| crystal | symmetry | method | shortest Zr–Pd bond length [Å] | nearest-neighbour spacing d(Pd–Pd) [Å] |
|---|---|---|---|---|
| ZrPd8 | I4/mmm | DFT-r2SCAN | 2.78 | 2.79 |